Simulation summary

Q: What does r2SCAN ΔSCF on r2SCAN+rVV10 geometries give for a C atom (bonded to 3 C and Ga; one of 3 alike) of intact adsorbed Ga(tBu)3 on α-cristobalite SiO<sub>2</sub> (101) with silanol number α<sub>OH</sub> = 4.9 nm⁻² (single silanols) (coverage 0.61 per nm²) (remark: its lab check passed, but had no case like this)?
A: The E<sub>B</sub>(C 1s) (adsorbate-free surface E<sub>vac</sub> = 0, calibrated to one experimental line) is 288.81 eV.

Q: What does PBEsol ΔSCF on r2SCAN+rVV10 geometries give for a C atom (bonded to H, 2 C and Mg; one of 2 alike) of intact adsorbed Mg(EtCp)2 on hydroxylated α-Al<sub>2</sub>O<sub>3</sub>(0001) termination with 15.3 μ-OH/nm² (coverage 0.73 per nm²) (remark: its lab check passed, but had no case like this; partly dissociated, with a bond stretched by over 18%)?
A: The E<sub>B</sub>(C 1s) (adsorbate-free surface E<sub>vac</sub> = 0, calibrated to one experimental line) is 286.65 eV.

Task: estimate the HSE06 ΔSCF on r2SCAN+rVV10 geometries result for a C atom (in C9H17N2Zr; bonded to H, 2 C and Zr; one of 5 alike) of the adsorbed product of the step N-H* + ZrCp(NMe2)3 → N-Zr(C5H5)(NMe2)2* + HNMe2 on AlN(10-10), with one NH2 on each top Al and one H on each top N (coverage 1.08 per nm²) (remark: its lab check passed, but had no case like this; the product may have lower forms).
Answer: E<sub>B</sub>(C 1s) (adsorbate-free surface E<sub>vac</sub> = 0, calibrated to one experimental line) 288.58 eV

Q: What does PBEsol ΔSCF on r2SCAN+rVV10 geometries give for a C atom (in C4HF6; bonded to 2 F and C) of reacted hexafluorobutadiene (turned into C4HF6 (with H from the slab, on Hf and O)) on hydroxylated monoclinic HfO<sub>2</sub> (001) facet with 7.6 μ-OH groups per nm² (coverage 0.95 per nm²) (remark: its lab check passed, but had no case like this; other products may be lower; less sure, as electrons probably drifted into a level that the hole pulls down)?
A: The E<sub>B</sub>(C 1s) (adsorbate-free surface E<sub>vac</sub> = 0, calibrated to one experimental line) is 295.22 eV.

Q: What does r2SCAN ΔSCF on r2SCAN+rVV10 geometries give for a C atom (bonded to 2 H and 2 C) of intact adsorbed (3-dimethylaminopropyl)dimethylindium on clean Cu(111) (coverage 1.14 per nm²) (remark: its lab check passed, but had no case like this; partly dissociated, with a bond stretched by over 18%; at best metastable, as a reacted form is lower)?
A: The E<sub>B</sub>(C 1s) (E<sub>F</sub> = 0, calibrated to one experimental line) is 284.26 eV.

Q: What does r2SCAN ΔSCF on r2SCAN+rVV10 geometries give for a C atom (bonded to 2 C and F, and to Zr of the surface) of intact adsorbed hexafluorobutadiene on bare (-111) surface of monoclinic ZrO<sub>2</sub> (coverage 0.75 per nm²) (remark: its lab check passed, but had no case like this; at best metastable, as a reacted form is lower)?
A: The E<sub>B</sub>(C 1s) (adsorbate-free surface E<sub>vac</sub> = 0, calibrated to one experimental line) is 291.03 eV.

Q: What does r2SCAN ΔSCF on r2SCAN+rVV10 geometries give for a C atom (in C9H21O3Ti; bonded to 3 H and C; one of 6 alike) of the adsorbed product of the step O-H* + Ti(OiPr)4 → O-Ti(OiPr)3* + iPrOH on amorphous Ta2O5 with 4.7 OH per nm² (coverage 0.79 per nm²) (remark: its lab check passed, but had no case like this; one small patch, and a learned potential made the glass; the surface is metastable, as it has a lower form; the product may have lower forms)?
A: The E<sub>B</sub>(C 1s) (adsorbate-free surface E<sub>vac</sub> = 0, calibrated to one experimental line) is 289.45 eV.

Task: estimate the HSE06 ΔSCF on r2SCAN+rVV10 geometries result for a C atom (in C6H17HfN3; bonded to 3 H and N; 4.6 Å above the adsorbate-free surface's top heavy atom; one of 3 alike) of reacted Hf(NMe2)4 (split into C6H17HfN3 (on N and Si), H (on N) and C2H6N (on Si)) on bare (10-10) face of beta-Si<sub>3</sub>N<sub>4</sub> (coverage 0.76 per nm²) (remark: its lab check passed, but had no case like this; other products may be lower).
Answer: E<sub>B</sub>(C 1s) (adsorbate-free surface E<sub>vac</sub> = 0, calibrated to one experimental line) 292.44 eV

Q: What does PBEsol ΔSCF on r2SCAN+rVV10 geometries give for a C atom (in a molecule with no bond to the surface; bonded to 3 H and Si; 1.5 Å above the adsorbate-free surface's top heavy atom) of intact adsorbed SiMe3(OMe) on Ru(0001) surface with a 1/4 ML p(2×2) oxygen adlayer in hcp hollow sites (coverage 0.99 per nm²) (remark: its lab check passed, but had no case like this)?
A: The E<sub>B</sub>(C 1s) (E<sub>F</sub> = 0, calibrated to one experimental line) is 283.80 eV.

Task: estimate the PBEsol ΔSCF on r2SCAN+rVV10 geometries result for a C atom (in C3H9Si; bonded to 3 H and Si, and to Ti of the surface) of reacted SiMe3(OMe) (split into C3H9Si (on Si and Ti) and CH3O (on Ti)) on bare C54-phase TiSi<sub>2</sub>(001) (coverage 0.64 per nm²) (remark: its lab check passed, but had no case like this; the thin slab distorts; the surface is metastable, as it has a lower form; other products may be lower).
Answer: E<sub>B</sub>(C 1s) (E<sub>F</sub> = 0, calibrated to one experimental line) 284.50 eV

Q: What does PBEsol ΔSCF on r2SCAN+rVV10 geometries give for a C atom (in C9H9O3Ru; bonded to 3 C and Ru; one of 2 alike) of the adsorbed product of the step Ru(dmbd)(CO)3 → C9H9O3Ru* + H* (Ru(dmbd)(CO)3 dissociates at a C-H bond of one of the diene's methyls; dmbd = 2,3-dimethylbutadiene) on Pt(111)-(2×2)-O (θ = 1/4, fcc sites) (coverage 0.94 per nm²) (remark: its lab check passed, but had no case like this; the program warned about the relaxation's electronic state; the product may have lower forms)?
A: The E<sub>B</sub>(C 1s) (E<sub>F</sub> = 0, calibrated to one experimental line) is 284.20 eV.

Task: estimate the r2SCAN ΔSCF on r2SCAN+rVV10 geometries result for a C atom (in C10H9Ni; bonded to 2 C, and to 3 Mo of the surface) of reacted NiCp2 (split into C10H9Ni (on Mo) and H (on Mo)) on clean Mo(110) (coverage 0.89 per nm²) (remark: its lab check passed, but had no case like this; other products may be lower).
Answer: E<sub>B</sub>(C 1s) (E<sub>F</sub> = 0, calibrated to one experimental line) 283.61 eV

Q: What does r2SCAN ΔSCF on r2SCAN+rVV10 geometries give for a C atom (bonded to H, 2 C and Co, and to Ir of the surface) of intact adsorbed CoCp2 on clean Ir(111) (coverage 0.98 per nm²) (remark: its lab check passed, but had no case like this; partly dissociated, with a bond stretched by over 18%; may be in another magnetic state)?
A: The E<sub>B</sub>(C 1s) (E<sub>F</sub> = 0, calibrated to one experimental line) is 284.11 eV.

Q: What does PBEsol ΔSCF on r2SCAN+rVV10 geometries give for a C atom (in CH3; bonded to 3 H, and to Ti of the surface) of the adsorbed product of the step InMe3 → InMe2* + Me* on bare rutile TiO2(110) (coverage 0.87 per nm²) (remark: its lab check passed, but had no case like this; the product may have lower forms)?
A: The E<sub>B</sub>(C 1s) (adsorbate-free surface E<sub>vac</sub> = 0, calibrated to one experimental line) is 288.53 eV.

Task: estimate the r2SCAN ΔSCF on r2SCAN+rVV10 geometries result for a C atom (bonded to O, and to Ga of the surface) of intact adsorbed CO on bare, unpassivated (110) GaAs (coverage 0.74 per nm²) (remark: its lab check passed, but had no case like this; less sure, as electrons probably drifted into a level that the hole pulls down).
Answer: E<sub>B</sub>(C 1s) (adsorbate-free surface E<sub>vac</sub> = 0, calibrated to one experimental line) 292.23 eV

Task: estimate the PBEsol ΔSCF on r2SCAN+rVV10 geometries result for a C atom (bonded to 2 F, and to O and Ti of the surface) of intact adsorbed CF2 on TiN(111), with a full layer of O in the places of the next N, and H on one O in three (coverage 1.08 per nm²) (remark: its lab check passed, but had no case like this; an idealized termination; at best metastable, as a reacted form is lower).
Answer: E<sub>B</sub>(C 1s) (E<sub>F</sub> = 0, calibrated to one experimental line) 288.79 eV

Q: What does HSE06 ΔSCF on r2SCAN+rVV10 geometries give for a C atom (in CH3; bonded to 3 H, and to Si of the surface) of reacted InMe3 (split into C2H7InO (with OH from the slab, with no bond to the surface) and CH3 (on Si)) on Si(111) slab with every first-layer Si terminated by a single OH (coverage 0.87 per nm²) (remark: its lab check passed, but had no case like this; an idealized termination; other products may be lower)?
A: The E<sub>B</sub>(C 1s) (adsorbate-free surface E<sub>vac</sub> = 0, calibrated to one experimental line) is 288.52 eV.

Task: estimate the r2SCAN ΔSCF on r2SCAN+rVV10 geometries result for a C atom (in C6H6N; bonded to N and 2 C) of the adsorbed product of the step OH* + aniline → NHPh* + H2O on hydroxylated (0001) surface of hexagonal La<sub>2</sub>O<sub>3</sub> with 10.0 OH groups per nm² (coverage 0.83 per nm²) (remark: its lab check passed, but had no case like this; one of several forms of this termination; the surface is metastable, as it has a lower form; the product may have lower forms; a little less sure, as it converged slowly).
Answer: E<sub>B</sub>(C 1s) (adsorbate-free surface E<sub>vac</sub> = 0, calibrated to one experimental line) 289.31 eV